DFT results

trigonal Ga3B3As4Bi2 in P3m1, uniaxial strain ∥ [11-20]: +1.5%
functional: r2SCAN meta-GGA
remark: doubtful: the result may have an error that comes from the set-up or the analysis
maximum first-shell bond length around gallium: 2.455 Å

monoclinic ordered Al0.25Ga0.75Te0.75Se0.25 in Cm, -1% isotropic strain within the (001) plane
functional: HSE06+D3
maximum first-shell bond length around gallium: 2.635 Å
strain perpendicular to the (001) plane: 0.559 %

monoclinic ordered In0.4Ga0.6P0.8As0.2 in Cm, uniaxial strain ∥ [100]: +2%
functional: HSE06 hybrid DFT
maximum first-shell bond length around gallium: 2.473 Å
mean transverse normal strain: -0.474 %